Calculated properties

amorphous InGaZnO4 of low density (5.24 g/cm³), In atom (neighbours O at 2.06, 2.07, 2.17, 2.18, 2.32 and 2.42 Å; nearest metal Zn at 2.97 Å; 7.2 Å from the defect) at an O vacancy holding one H (charge 0; as H on metal; the missing O was bonded to 2 Ga and 1 Zn; nearest metals Ga at 1.7 Å, Zn at 2.0 Å, Ga at 2.3 Å, Zn at 3.0 Å and Zn at 3.4 Å) | r²SCAN (remark: not checked against measurements; a learned potential made the glass; it may ionize in a larger cell; this method's Ga and In couplings were 30 to 70% too small in two measured radicals; the isotropic part lacks core polarization; this form is never the stable one in HSE06) | A_iso(¹¹⁵In) 81.2 MHz | A_min(¹¹⁵In) (hyperfine principal value of smallest magnitude) 79.3 MHz | ¹¹⁵In hyperfine coupling tensor principal component (intermediate in magnitude) 79.7 MHz | ¹¹⁵In hyperfine coupling tensor principal component (largest in magnitude) 84.7 MHz